First-principles data

When La$_{2}$ICl$_{2}$ in C2/m (gap: HSE06, wavelength: 589, thickness: 500) is calculated with r2SCAN+rVV10 with independent particles and HSE06's gap, at long wavelengths, the long-wavelength refractive index (IPA) is 3.04 and the independent-particle birefringence Δn in the long-wavelength limit is 0.390.